Computed values

* amorphous Al2O3 bearing F, in a rearranged configuration, one impact of a neutral 50 eV Ar atom, perpendicular impact on a slab at 0 K, lateral offsets of 0.41 Å from Al lying 1.6 Å below the uppermost host atom and 1.94 Å from O lying 0.8 Å below it, depth negative above that atom: r2SCAN molecular dynamics (remark: one trajectory, not a mean; a learned potential made the glass) kinetic energy of the slab (at 0.8 fs) 0.00 eV, kinetic energy of the slab (at 5 fs) 0.00 eV, kinetic energy of the slab (at 9.2 fs) 0.01 eV, kinetic energy of the slab (at 13.4 fs) 0.10 eV, kinetic energy of the slab (at 18.7 fs) 5.77 eV, kinetic energy of the slab (at 19.6 fs) 10.42 eV
* clean TiN(100) surface, one impact of a neutral 50 eV Ar atom, incident at 55° from the normal, on a line that passes 1.00 Å from N at the top and 0.68 Å from Ti 0.2 Å below the top, slab at 0 K, depths below the host's highest atom, negative above it: r2SCAN molecular dynamics (remark: one trajectory, not a mean) kinetic energy of the slab (at 0.8 fs) 0.00 eV, kinetic energy of the slab (at 5 fs) 0.00 eV, kinetic energy of the slab (at 9.2 fs) 0.00 eV, kinetic energy of the slab (at 13.4 fs) 0.00 eV, kinetic energy of the slab (at 17.6 fs) 0.00 eV, kinetic energy of the slab (at 21.8 fs) 0.01 eV
* bare W(110), one impact of a neutral 25 eV Ne atom, incident along the normal, on a line that passes 0.87 Å from W at the top and 0.84 Å from W 2.1 Å below the top, slab at 0 K, depths below the host's highest atom, negative above it: r2SCAN molecular dynamics (remark: one trajectory, not a mean) kinetic energy of the slab (at 25.1 fs) 4.16 eV, kinetic energy of the slab (at 30.9 fs) 4.91 eV, kinetic energy of the slab (at 41.6 fs) 4.51 eV, kinetic energy of the slab (at 51.4 fs) 3.07 eV, kinetic energy of the slab (at 56.3 fs) 2.54 eV, kinetic energy of the slab (at 65.9 fs) 2.29 eV
* chlorinated monoclinic HfO2(-111), with 2.3 terminal Cl and 6.9 bridging Cl per nm², one impact of a neutral 50 eV Ar atom, incident along the normal, on a line that passes 0.48 Å from Cl 1.1 Å above the top and 1.72 Å from Hf 0.6 Å below the top, slab at 0 K, depths below the host's highest atom, negative above it: r2SCAN molecular dynamics (remark: one trajectory, not a mean) kinetic energy of the slab (at 0.8 fs) 0.00 eV, kinetic energy of the slab (at 5 fs) 0.00 eV, kinetic energy of the slab (at 9.2 fs) 0.01 eV, kinetic energy of the slab (at 13.5 fs) 0.35 eV, kinetic energy of the slab (at 18.6 fs) 7.88 eV, kinetic energy of the slab (at 27.7 fs) 32.85 eV
* bare Si(100), with buckled dimers (p(2×2)), one impact of a neutral 25 eV Ar atom, incident at 75° from the normal, on a line that passes 1.56 Å from Si at the top and 1.55 Å from Si 0.7 Å below the top, slab at 0 K, depths below the host's highest atom, negative above it: r2SCAN molecular dynamics (remark: one trajectory, not a mean) kinetic energy of the slab (at 180.9 fs) 1.83 eV, kinetic energy of the slab (at 223.4 fs) 2.06 eV
* clean β-Si3N4 (0001) surface after reconstruction, one impact of a neutral 25 eV C atom, perpendicular impact on a slab at 0 K, lateral offsets of 1.78 Å from N lying 0.8 Å below the uppermost host atom and 0.46 Å from Si lying 1.9 Å below it, depth negative above that atom: r2SCAN molecular dynamics (remark: one trajectory, not a mean) kinetic energy of the slab (at 0.4 fs) 0.00 eV, kinetic energy of the slab (at 3.6 fs) 0.00 eV, kinetic energy of the slab (at 6.7 fs) 0.02 eV, kinetic energy of the slab (at 9.8 fs) 0.09 eV, kinetic energy of the slab (at 13.4 fs) 1.87 eV, kinetic energy of the slab (at 14.5 fs) 5.62 eV
* OCH3-functionalized α-cristobalite SiO2(101) at 4.9 nm⁻², one impact of a neutral 50 eV Ar atom, 0° incidence, line of flight 2.00 Å from a H atom sitting 1.9 Å above the top and 1.51 Å from another H atom sitting 0.6 Å above the top, T_slab = 0 K, depths below the topmost host atom (negative above): r2SCAN molecular dynamics (remark: one trajectory, not a mean) kinetic energy of the slab (at 26.2 fs) 1.31 eV, kinetic energy of the slab (at 30.6 fs) 2.32 eV, kinetic energy of the slab (at 49 fs) 6.08 eV, kinetic energy of the slab (at 68.4 fs) 16.16 eV, kinetic energy of the slab (at 117.7 fs) 7.31 eV, kinetic energy of the slab (at 253.4 fs) 5.31 eV